Calculated properties

## hydroxylated monoclinic HfO2(-111), with 2.3 terminal OH and 2.3 bridging OH per nm², surface O atom (bonded to 2 Hf, and to Zr of the adsorbate; 0.6 Å below the adsorbate-free surface's top heavy atom) beside the adsorbed product of the step O-H* + ZrCl4 → O-ZrCl3* + HCl, coverage 0.76 per nm²
r²SCAN on r²SCAN+rVV10 geometries results
remark: the product may have lower forms
O Bader charge (ground state): -1.27 e
Bader charge of O with the core hole (hole charge included): -0.79 e

## dried a-SiO$_2$ with strained, exposed Si atoms and 1.4 free OH groups per nm², surface O atom (bonded to Si, and to Hf of the adsorbate; 0.9 Å below the adsorbate-free surface's top heavy atom; one of 2 alike) beside reacted HfBr4 (split into Br3Hf (on O and Si) and Br (on Si)), areal coverage of 0.69 per square nanometer
r²SCAN on r²SCAN+rVV10 geometries results
remark: one small patch, and a learned potential made the glass; the surface is metastable, as it has a lower form; other products may be lower
O Bader charge (ground state): -1.42 e
Bader charge of O with the core hole (hole charge included): -0.82 e

## amorphous Al2O3 with 7.2 OH per nm², surface O atom (bonded to 3 Al, and to In of the adsorbate; 1.7 Å below the adsorbate-free surface's top heavy atom) beside reacted InMe3 (split into C2H6In (on O) and CH3 (on Al)), coverage 0.90 per nm²
r²SCAN on r²SCAN+rVV10 geometries results
remark: one small patch, and a learned potential made the glass; the surface is metastable, as it has a lower form; other products may be lower
O Bader charge (ground state): -1.62 e
Bader charge of O with the core hole (hole charge included): -0.95 e